Simulation summary

* Ti6SiC4 (Cmcm): isotropic Eliashberg theory in r2SCAN superconducting critical temperature T_c (isotropic Migdal–Eliashberg, r2SCAN) 0.0 K
* TiPt6Sn (I4/mmm): isotropic Eliashberg theory in r2SCAN superconducting critical temperature T_c (isotropic Migdal–Eliashberg, r2SCAN) 0.0 K